Compound	Theory	Remark	Result
P6_3mc ZnS (0001)A [4H polytype] on P-3m1 AgScSe2 (10-10)	r²SCAN+rVV10	-	W_sep 1.13 J m⁻²; shortest film–substrate distance 2.39 Å; interface dipole -0.995 eV
Fm-3m LiBr (100) on F-43m ZrCoBi (100)	r²SCAN+rVV10	-	W_sep 0.604 J m⁻²; shortest film–substrate distance 2.43 Å; interface dipole -0.681 eV
Pm-3m KMgF3 (100) on Pbca PdS2 (001)	r²SCAN+rVV10	-	W_sep 0.461 J m⁻²; shortest film–substrate distance 2.76 Å; interface dipole 0.213 eV
R-3m RbSmSe2 (10-14) on R-3 Y6WO12 (10-11)	r²SCAN+rVV10	-	W_sep 1.54 J m⁻²; shortest film–substrate distance 2.27 Å; interface dipole 1.90 eV
Fd-3m ScNi2 (100) on Pca2_1 HfO2 (100)	r²SCAN+rVV10	this method failed a lab check: work of separation	W_sep 2.54 J m⁻²
P4/nmm WO3 (001) on Cmc2_1 K2S3 (010)	r²SCAN+rVV10	-	W_sep 0.584 J m⁻²; shortest film–substrate distance 2.68 Å; interface dipole 3.61 eV
Fm-3m KCl (100) on Fd-3m Gd2Ti2O7 (100)	r²SCAN+rVV10	-	W_sep 0.529 J m⁻²; shortest film–substrate distance 2.50 Å; interface dipole -0.622 eV
Fm-3m Al (111) on I4/mcm Nb5Ge3 (101)	r²SCAN+rVV10	-	W_sep 3.02 J m⁻²; shortest film–substrate distance 2.58 Å; ΔΦ (Al relative to Nb5Ge3) 0.480 eV
P4/nmm LaOF (100) on Pm-3m SrTiO3 (100), lattice match 2	r²SCAN+rVV10	-	W_sep 2.04 J m⁻²; shortest film–substrate distance 1.85 Å; interface dipole -1.41 eV
Fm-3m CaSe (100) on F-43m InP (100)	r²SCAN+rVV10	-	W_sep 0.871 J m⁻²; shortest film–substrate distance 2.95 Å; interface dipole -1.03 eV
Fm-3m RbF (100) on Pbam Ca2SnO4 (010), lattice match 2	r²SCAN+rVV10	-	W_sep 0.732 J m⁻²; shortest film–substrate distance 2.29 Å; interface dipole -1.72 eV
Pt (001) on top of Y2SiO5 (001) (X2 oxyorthosilicate type)	r²SCAN+rVV10	this method failed a lab check: a work of adhesion's change between two substrates	W_sep 1.21 J m⁻²; work of adhesion (capped at twice the metal surface energy) 1.21 J m⁻²; contact angle (CA) 121 degrees